{"formula": "the gas-phase ion-pair formation e⁻ + Pt(OH)(Me-amd) → Pt(Me-amd)⁺ + OH⁻ + e⁻", "case": "Me-amd: N,N'-dimethylacetamidinato", "xc": "PBE0-D3(BJ)//ωB97X-D3(BJ)", "remark": "not checked against measurements", "thermodynamic threshold energy at 0 K [eV]": 8.73}
{"formula": "dissociative ionization of gaseous TeCl(NiPr2) by electron impact to give TeCl, rearranged NiPr2⁺ and 2 outgoing electrons", "xc": "PBE0-D3(BJ)//ωB97X-D3(BJ)", "remark": "not checked against measurements", "thermodynamic threshold energy at 0 K [eV]": 6.59}
{"formula": "gas-phase dissociative ionization e⁻ + Fe(CO)4(PMe3) → Fe(CO)4 + PMe3⁺ + 2 e⁻", "xc": "B2GP-PLYP-D3(BJ)//ωB97X-D3(BJ)", "remark": "not checked against measurements; the double hybrid and the other functionals disagree; a ground state's spin is unsure; spin-contaminated", "thermodynamic threshold energy at 0 K [eV]": 11.83}
{"formula": "gas-phase ion-pair formation e⁻ + PtCpMe3 → PtMe3⁺ + Cp⁻ + e⁻", "xc": "PBE0-D3(BJ)//ωB97X-D3(BJ)", "remark": "not checked against measurements", "thermodynamic threshold energy at 0 K [eV]": 7.92}
{"formula": "the gas-phase dissociative ionization e⁻ + Ru(NMe2) → Ru + NMe2⁺ (rearranged) + 2 e⁻", "xc": "CCSD(T)//ωB97X-D3(BJ)", "remark": "not checked against measurements; an atom's spin-orbit lowering may be too small", "thermodynamic threshold energy at 0 K [eV]": 8.03}
{"formula": "gas-phase dissociative electron attachment e⁻ + Cu(nacnac)(SMe2) → Cu(SMe2)⁻ (as loosely held pieces) + nacnac", "case": "nacnac: N,N'-dimethyl-2,4-pentanediiminato", "xc": "PBE0-D3(BJ)//ωB97X-D3(BJ)", "remark": "not checked against measurements; a ground state's spin is unsure", "thermodynamic threshold energy at 0 K [eV]": 3.06}
{"formula": "gas-phase dissociative ionization e⁻ + Pt(OH)(dmap) → Pt(dmap) + OH⁺ + 2 e⁻", "case": "dmap: 1-dimethylamino-2-propoxo", "xc": "PBE0-D3(BJ)//ωB97X-D3(BJ)", "remark": "not checked against measurements", "thermodynamic threshold energy at 0 K [eV]": 16.93}
{"formula": "the gas-phase dissociative electron attachment e⁻ + Ge(OH)(iPr-amd) → Ge(OH) + iPr-amd⁻", "case": "iPr-amd: N,N'-diisopropylacetamidinato", "xc": "B2GP-PLYP-D3(BJ)//ωB97X-D3(BJ)", "remark": "not checked against measurements", "thermodynamic threshold energy at 0 K [eV]": 1.94}
{"formula": "gas-phase dissociative ionization e⁻ + Pt(CO)3(NMe3) → Pt(CO)2(NMe3) + CO⁺ + 2 e⁻", "xc": "PBE0-D3(BJ)//ωB97X-D3(BJ)", "remark": "not checked against measurements", "thermodynamic threshold energy at 0 K [eV]": 14.85}
{"formula": "the gas-phase dissociative electron attachment e⁻ + ScCl3(py) → ScCl2(py)⁻ + Cl", "case": "py: pyridine", "xc": "ωB97M-V//ωB97X-D3(BJ)", "remark": "not checked against measurements; a ground state's spin is unsure", "thermodynamic threshold energy at 0 K [eV]": 3.97}
{"formula": "the gas-phase dissociative electron attachment e⁻ + Zr(SiMe3)(OMe)3 → Zr(OMe)3⁻ + SiMe3", "xc": "PBE0-D3(BJ)//ωB97X-D3(BJ)", "remark": "not checked against measurements", "thermodynamic threshold energy at 0 K [eV]": 2.25}
{"formula": "gas-phase dissociative electron attachment e⁻ + WCl5(NCMe) → WCl4(NCMe)⁻ (rearranged) + Cl", "case": "NCMe: acetonitrile", "xc": "r²SCAN-D4//ωB97X-D3(BJ)", "remark": "not checked against measurements", "thermodynamic threshold energy at 0 K [eV]": 0.55}
{"formula": "gas-phase dissociative ionization e⁻ + AlCl2(dmp) → AlCl(dmp) + Cl⁺ + 2 e⁻", "case": "dmp: 3-dimethylaminopropyl", "xc": "CCSD(T)//ωB97X-D3(BJ)", "remark": "not checked against measurements", "thermodynamic threshold energy at 0 K [eV]": 18.33}
{"formula": "gas-phase dissociative ionization e⁻ + RuCpH(CO) → RuH(CO)⁺ + Cp + 2 e⁻", "xc": "CCSD(T)//ωB97X-D3(BJ)", "remark": "not checked against measurements; a large triples correction", "thermodynamic threshold energy at 0 K [eV]": 12.07}
{"formula": "reaction GeCl4(NH3)(g) + e⁻ → GeCl4⁺(g) + NH3(g) + 2e⁻", "xc": "CCSD(T)//ωB97X-D3(BJ)", "remark": "not checked against measurements", "thermodynamic threshold energy at 0 K [eV]": 11.54}
{"formula": "the gas-phase dissociative electron attachment e⁻ + BMe3(NHMe2) → BMe2(NHMe2)⁻ (as loosely held pieces) + CH3", "xc": "B2GP-PLYP-D3(BJ)//ωB97X-D3(BJ)", "remark": "not checked against measurements", "thermodynamic threshold energy at 0 K [eV]": 4.70}
{"formula": "the gas-phase dissociative electron attachment e⁻ + ScCp2(SH) → ScCp(SH) + Cp⁻", "xc": "ωB97M-V//ωB97X-D3(BJ)", "remark": "not checked against measurements", "thermodynamic threshold energy at 0 K [eV]": 2.53}
{"formula": "gas-phase dissociative ionization e⁻ + CoFCl(tmeda) → CoF(tmeda)⁺ + Cl + 2 e⁻", "case": "tmeda: tetramethylethylenediamine", "xc": "PBE0-D3(BJ)//ωB97X-D3(BJ)", "remark": "not checked against measurements", "thermodynamic threshold energy at 0 K [eV]": 9.73}
{"formula": "the gas-phase dissociative ionization e⁻ + ZnCl2(SMe2) → ZnCl(SMe2) + Cl⁺ + 2 e⁻", "xc": "CCSD(T)//ωB97X-D3(BJ)", "remark": "not checked against measurements", "thermodynamic threshold energy at 0 K [eV]": 17.54}
{"formula": "the gas-phase dissociative ionization e⁻ + WCl4(OiPr)2 → WCl4(OiPr) + OiPr⁺ (rearranged) + 2 e⁻", "xc": "PBE0-D3(BJ)//ωB97X-D3(BJ)", "remark": "not checked against measurements", "thermodynamic threshold energy at 0 K [eV]": 8.58}
{"formula": "gas-phase dissociative ionization e⁻ + SnH2(NMe2)2 → SnH(NMe2)2⁺ + H + 2 e⁻", "xc": "CCSD(T)//ωB97X-D3(BJ)", "remark": "not checked against measurements", "thermodynamic threshold energy at 0 K [eV]": 9.24}
{"formula": "gas-phase ion-pair formation e⁻ + Sb(SMe)3 → Sb(SMe)2⁺ + SMe⁻ + e⁻", "xc": "CCSD(T)//ωB97X-D3(BJ)", "remark": "not checked against measurements", "thermodynamic threshold energy at 0 K [eV]": 7.44}
{"formula": "gas-phase ion-pair formation e⁻ + GaBr3(SMe2) → GaBr3⁻ + Me2S⁺ + e⁻", "xc": "CCSD(T)//ωB97X-D3(BJ)", "remark": "not checked against measurements", "thermodynamic threshold energy at 0 K [eV]": 7.78}
{"formula": "gas-phase ion-pair formation e⁻ + SbCl2(NHtBu) → SbCl2⁻ + NHtBu⁺ (rearranged) + e⁻", "xc": "CCSD(T)//ωB97X-D3(BJ)", "remark": "not checked against measurements; a ground state's spin is unsure", "thermodynamic threshold energy at 0 K [eV]": 5.91}